{"formula": "FeFr₂F₇", "sg": "I4/mmm", "xc": "r²SCAN+U", "crystal density [g/cm^3]": 5.54, "energy relative to competing phases [meV atom⁻¹]": 50}